First-principles data

r2SCAN+rVV10 gives alpha-SnSe [Pnma] a powder d_eff of 0.00 pm/V and a d_max for E(2ω) ∥ E(ω) of 0.00 pm/V.